Calculated properties

| Compound | System | Theory | Remark | Solution energy (taking up rutile TiO2 and giving off monoclinic HfO2) [eV per Ti] |
|---|---|---|---|---|
| substrate-free Hf0.5Zr0.5O2 film 6 cation layers thick, cut parallel to the (001) plane of the monoclinic P21/c crystal | Hf and Zr in alternate planes, 2×1 cell, bare, doped with 1 Ti for Hf per 53 Å² cell, dopants in the middle layers | r2SCAN+rVV10 | not checked against measurements | 0.241 |